DFT results

1. rhombohedral MgCN<sub>2</sub> [No. 166], (01-12) surface: r²SCAN ionisation energy 5.67 eV
2. tetragonal VO<sub>2</sub>Cl [No. 85], (110) surface: r2SCAN+rVV10 ionisation energy 8.15 eV